Calculated properties

decomposition of chemisorbed or physisorbed CH3CHCH to surface-bound CH2CHCH and H on Al/Rh-terminated RhAl(110) | RPBE//rev-vdW-DF2 | activation energy from the adsorbed reactant: 1.23 eV
gas-phase reaction Ru(cyclo[CHCHCHCHN])(EtCp) + Si(OH)4 → Ru(cyclo[CHCHCHCHN])(OSi(OH)3) + EtCpH, second reactant: a molecular model of a silanol, in a model with no Si-H; surface modeled: silica; EtCpH: 1-ethylcyclopentadiene | transition-state theory with Eckart tunneling on PW6B95-D3(BJ)//ωB97X-D3(BJ) (remark: not checked against measurements) | log₁₀[k∞(100 °C)/(cm³ molec⁻¹ s⁻¹)]: -41.6 | log₁₀[k∞(200 °C)/(cm³ molec⁻¹ s⁻¹)]: -35.9 | log₁₀[k∞(300 °C)/(cm³ molec⁻¹ s⁻¹)]: -32.4 | log₁₀[k∞(400 °C)/(cm³ molec⁻¹ s⁻¹)]: -29.9